We ran DFT (r2SCAN) on an O atom (bonded to 3 In; 3.43 Å from the defect) at interstitial H (charge -1; as a hydroxyl; nearest metals Ga at 2.5 Å, In at 2.7 Å, In at 2.9 Å, In at 2.9 Å and Zn at 3.0 Å) in amorphous form of InGaZnO4 (remark: not checked against measurements; a learned potential made the glass; it may ionize in a larger cell; metals trap two of the electrons, and in HSE06 such forms are almost never as stable as charge +1; includes a lasting rearrangement of the glass; without the cell's charged background, about 0.2 eV higher per unit of positive charge; with the core hole its sign may differ) and found that its initial-state ΔBE(O 1s) vs. the O mean in the defect-free film is -0.59 eV and its O 1s BE shift (initial state only, same atom, defective minus pristine) is 0.13 eV.